Computed values

formula, symmetry, method, "electrons per atom (filled shells, K 3p)", "band centre from the valence band top (filled shells, K 3p) [eV]", "electrons per atom (filled shells, Y 4d)", "electrons per atom (filled shells, Ac 6d)", "electrons per atom (filled shells, Ac 5f)", "band centre from the valence band top (filled shells, Ac 5f) [eV]"
K3Y2AcSe6, C2/m, r2SCAN+rVV10, 6.0, -12.96, 1.7, 1.8, 0.5, -2.08